Calculated properties

Within r2SCAN-D4/SMD//B3LYP-D4, silicon–hydrogen bond scission in Si(OH)3-H on reaction with HF2⁻ under aqueous conditions (with 3 extra explicit water molecules and 1 M etchant, via an associative route) (remark: this method missed its lab check; the change with temperature is unreliable) is found to have a log10(k_Eyring/s⁻¹) per bond at 80 °C with 1 mol/L etchant of 5.9. Within r2SCAN+rVV10, pseudomorphic tantalum on tungsten (110) (2-monolayer film) is found to have an electron work function of 5.16 eV, a shortest interfacial bond length to substrate W of 2.79 Å, a net atomic charge from Bader analysis, per first-layer atom of 0.33 e, an unsigned Hirshfeld spin moment per atom in the outermost layer of 0.00 Bohr magnetons and a d-band center of the top layer relative to the Fermi level of 1.30 eV.